Computed values

Crystal & System & Functional & Remark & Result \\
\hline
niobium at the coincidence-lattice interface of rhodium (111) with the tantalum-terminated (0001) face of WC-type TaN & 1.00 nm² of interface per solute atom, surface cell ratio 16:13, relative rotation 13.9°, residual TaN strain 1.5% / 1.5% & PBEsol & not checked against measurements; an idealized interface, with no sites tried inside the TaN & segregation energy from a substitutional site in bulk Rh (negative if bound) (most stable site) 0.12 eV \\
Ge at the Σ9 (114)[1-10] symmetric tilt grain boundary in fcc Rh & substituting for Rh on the boundary plane, one solute atom per 1.23 nm² & r²SCAN & this method missed its lab check & segregation energy from a substitutional site in bulk Rh (negative if bound) -0.26 eV \\